Computed values

A nitrogen dopant on an oxygen site (NO) in tetragonal BaAu2O4 in I41/a, no. 88 was studied in r²SCAN with HSE06 band edges, where its E_ZPL (hole capture, initial charge -1) equals 2.44 eV, its Franck–Condon relaxation energy on hole trapping by the -1 charge state equals 0.28 eV, its average phonon energy for hole capture in charge state -1 equals 49 meV, its lower bound on the HR factor for hole capture at charge -1 equals 5.7, its crossing-point barrier for nonradiative multiphonon hole capture by the center in charge state -1 equals 4.15 eV and its photoluminescence peak energy for radiative recombination of a valence-band hole with the defect in charge state -1 equals 2.16 eV.

Within r2SCAN, trigonal Ba6PdCu (0001) in P-31c, no. 163 (3 Ba termination above Pd) is found to have a work function Φ of 2.5 eV.